When the bond-breaking step CH3CH2OH* → CH3CHOH* + H* on fluorine-precovered ruthenium (0001), 11.8 F nm⁻² (1.02 nm² cell) is calculated with r2SCAN+rVV10//rev-vdW-DF2 (remark: the same calculation in rev-vdW-DF2 missed its lab check on clean surfaces' barriers; it binds differently on the clean surface), the TS energy shift, covered minus clean surface, gas-referenced is 0.35 eV.